- SrLa2Se4 (space group #122), (112) surface: DFT (r2SCAN) surface energy 0.64 J/m2